Computed values

r2SCAN on HSE06 geometries run on 2H-aluminium nitride, Be_Al–S_N center, charge +1, spin 1/2, about Cs symmetry, nucleus: Al with 4 N at 1.87 to 1.90 Å, 1.9 Å from the atom with the most spin, mean of 2 alike finished: ²⁷Al quadrupolar coupling constant = 4.65 MHz, net unpaired spin inside the atomic Voronoi polyhedron = -0.003 electrons
DD-PBE0 on HSE06 geometries run on α-aluminum(III) oxide (R-3c), Ca_Al–Hf_Al center, charge +1, spin 1/2, about C1 symmetry, nucleus: Al with 6 O at 1.80 to 2.01 Å, 1.97 Å from the atom with the most spin finished: ²⁷Al quadrupolar coupling constant = 4.73 MHz, net unpaired spin inside the atomic Voronoi polyhedron = -0.008 electrons